Q: What does r2SCAN give for Pr2C2H (C2/c, No. 15) (remark: 4f moments left out)?
A: The magnetization M is 0.00 Bohr magnetons per atom.

Q: What does r2SCAN+U+rVV10 give for alpha-MgSO4?
A: The magnetization M is 0.00 Bohr magnetons per atom.

Task: estimate the r2SCAN result for Ag2BeSnS4 (I-4, No. 82).
Answer: volume 21.2 Å³ per atom

Q: What does r2SCAN+rVV10 give for a (100)-oriented surface of CaZn4Te5 (I-4m2, No. 119)?
A: The surface formation energy is 0.42 J m⁻².